{"formula": "ZnInAsSe", "sg": "R3m, No. 160", "xc": "derived from AMSET without the carriers' screening of phonons (r²SCAN's bands fitted to HSE06's, with spin-orbit coupling), and from the phonons' Boltzmann equation (r²SCAN)", "peak figure of merit with electrons at 900 K for the lattice scaled from 300 K": 0.214}
{"formula": "In6TeO12", "sg": "R-3, No. 148", "xc": "derived from AMSET without the carriers' screening of phonons (r²SCAN's bands fitted to HSE06's, with spin-orbit coupling), and from the phonons' Boltzmann equation (r²SCAN)", "peak figure of merit with electrons at 900 K for the lattice scaled from 300 K": 0.1187}
{"formula": "Al2SiTe", "sg": "I-42d, No. 122", "xc": "derived from AMSET without the carriers' screening of phonons (r²SCAN's bands fitted to HSE06's, with spin-orbit coupling), and from the phonons' Boltzmann equation (r²SCAN+rVV10)", "peak figure of merit with electrons at 900 K for the lattice scaled from 300 K": 0.501}
{"formula": "MgCd2Se3", "sg": "Imm2, No. 44", "xc": "derived from AMSET without the carriers' screening of phonons (r²SCAN's bands fitted to HSE06's, with spin-orbit coupling), and from the phonons' Boltzmann equation (r²SCAN+rVV10)", "peak figure of merit with electrons at 900 K for the lattice scaled from 300 K": 0.252}
{"formula": "Zn2TaN3", "sg": "Cmc21, No. 36", "xc": "derived from AMSET without the carriers' screening of phonons (r²SCAN's bands fitted to HSE06's, with spin-orbit coupling), and from the phonons' Boltzmann equation (r²SCAN)", "peak figure of merit with electrons at 900 K for the lattice scaled from 300 K": 0.0886}
{"formula": "MgBe2Se3", "sg": "Cc, No. 9", "xc": "derived from AMSET without the carriers' screening of phonons (r²SCAN's bands fitted to HSE06's, with spin-orbit coupling), and from the phonons' Boltzmann equation (r²SCAN+rVV10)", "peak figure of merit with electrons at 900 K for the lattice scaled from 300 K": 0.165}
{"formula": "epsilon-Ag2V4O11", "sg": "C2/m", "xc": "derived from AMSET without the carriers' screening of phonons (r²SCAN's bands fitted to HSE06's, with spin-orbit coupling), and from the phonons' Boltzmann equation (r²SCAN)", "peak figure of merit with electrons at 900 K for the lattice scaled from 300 K": 0.246}